DFT results

According to r2SCAN, OPb3Zr5 (P6_3/mcm) has a density ρ of 9.83 g/cc, a decomposition energy (negative if stable) of 39 meV/atom, a cohesive energy of 5.31 eV per atom and a density of states at the Fermi energy of 0.60 per eV per atom.
According to r2SCAN, Ca3O5Ti (C2/m) has a density ρ of 3.33 g/cc, a decomposition energy (negative if stable) of 91 meV/atom and a cohesive energy of 6.05 eV per atom.